First-principles data

BEEF-vdW predicts that Ca$_{4}$BiS$_{2}$Br in #139 has an energy of formation of -1.7 eV per atom.
mBEEF predicts that RbAlIn$_{2}$Cl$_{6}$ in #146 (remark: doubtful: it includes the strain energy of another functional's geometry) has an energy of formation of -1.5 eV per atom.
LDA gives KNa$_{2}$Au$_{3}$SbAs in #160 an energy of formation of -0.4 eV per atom.
MACE-MPA-0+D3(BJ) (machine-learned potential) gives Ag$_{2}$Ga$_{2}$GeO$_{6}$ in #12 an energy of formation of -1.5 eV per atom.
HSE06 gives CsRb$_{2}$LiF$_{4}$ in #44 an energy of formation of -2.7 eV per atom.
LDA gives Zn$_{2}$YSnN in #123 (remark: doubtful: it includes the strain energy of another functional's geometry) an energy of formation of -0.4 eV per atom.
PBEsol gives Bi$_{2}$CrAlO$_{6}$ in #146 an energy of formation of -1.9 eV per atom.
LDA predicts that Na$_{2}$ThSb$_{2}$ in #164 has an energy of formation of -0.6 eV per atom.
PET-OMAD-S (machine-learned potential) predicts that YGa3Al2N6 in P-4m2 has an energy of formation of -1.0 eV per atom.
PET-OMat-S (machine-learned potential) predicts that NbRuNiAl in #216 has an energy of formation of -0.4 eV per atom.
HSE06 gives BaAu$_{2}$SnTe$_{4}$ in #23 an energy of formation of -0.7 eV per atom.
PBEsol gives Sn$_{3}$Ge$_{3}$S$_{3}$TeSe$_{2}$ in #8 an energy of formation of -0.3 eV per atom.
optPBE-vdW predicts that MgHg$_{2}$Zn$_{3}$S$_{6}$ in #156 has an energy of formation of -0.8 eV per atom.
PET-OMat-S (machine-learned potential) gives La$_{4}$Pt$_{2}$Cu$_{3}$Ag$_{3}$ in #42 an energy of formation of -0.5 eV per atom.
PBEsol predicts that LaMgZn$_{2}$ in #38 has an energy of formation of -0.2 eV per atom.
HSE06 gives LiCu$_{2}$PSe$_{4}$ in #121 an energy of formation of -0.5 eV per atom.
rVV10 predicts that NiC$_{2}$N$_{2}$S$_{2}$ in #12 has an energy of formation of 0.1 eV per atom. Experiment gives NiC2N2S2 (C2/m) a formation enthalpy of 22.8 kcal/mol (298 K).
vdW-DF-cx gives CaSnAs$_{2}$ in #122 (remark: doubtful: it relaxed to a cell whose proportions differ from the given one's by over 8%) an energy of formation of -0.5 eV per atom.
r²SCAN gives Pb$_{3}$Zn$_{2}$SeTe$_{4}$ in #160 (remark: doubtful: it includes the strain energy of another functional's geometry) an energy of formation of -0.4 eV per atom.
LDA predicts that MgCd$_{2}$Zn$_{3}$S$_{6}$ in #25 (remark: doubtful: it includes the strain energy of another functional's geometry) has an energy of formation of -0.9 eV per atom.
PET-OMAD-S (machine-learned potential) predicts that KYIn$_{2}$I$_{2}$Cl$_{4}$ in #1 has an energy of formation of -1.5 eV per atom.
HSE06 predicts that CsRbAu$_{2}$I$_{2}$F$_{4}$ in #8 (remark: doubtful: it includes the strain energy of another functional's geometry) has an energy of formation of -1.5 eV per atom.
SCAN predicts that Bi$_{3}$Sb$_{2}$Te in #164 has an energy of formation of 0.0 eV per atom.
r²SCAN+rVV10 predicts that Ti$_{2}$ZnGa in #123 has an energy of formation of -0.4 eV per atom.